Simulation summary

With GGA-PBEsol, we obtain for the V_Fe^0 defect in Bi2FeAlO6 (space group R3, rhombohedral) (40-atom cell) (remark: not the ground state) a net spin magnetic moment per cell of 12 Bohr magnetons and a highest spin magnetic moment among all atomic sites of 3.112 Bohr magnetons.